First-principles data

1. cubic CTa: LDA density of states within about 0.4 eV of the Fermi level 0.317 states/eV per atom
2. ordered CdSe0.5Te0.5 in Pmc21, (110) face, 11.5 Å thick: r2SCAN surface energy 0.27 J/m²
3. Hf2NiC in Cmcm, (110) surface, 9.8 Å film: HISS work function 3.28 eV
4. BaLi3O12Ta4 in Im-3, V_Li^{0} defect, 40-atom simulation cell: r2SCAN mean outward shift of the defect site's first shell of neighbours 0.132 Å, largest shift of a host atom 0.133 Å
5. Pb2U in Cmmm, (100) face, 4.5 Å thick: LDA magnetic moment 0.47 μB per atom
6. NiCu3Al3 in R3m, (11-20) surface, 5.4 Å film: r2SCAN work function 4.15 eV
7. Mo2C in P-31m, Au substituting for Mo, 1 in 18: LDA density of states within about 0.4 eV of the Fermi level 0.611 states/eV per atom
8. LiCaAs in P4/nmm, (100) surface, 10.5 Å film: HSE06 mean distance to the nearest neighbour 2.677 Å, distance between the film's outermost nuclei 10.60 Å, shortest distance between two atoms 2.389 Å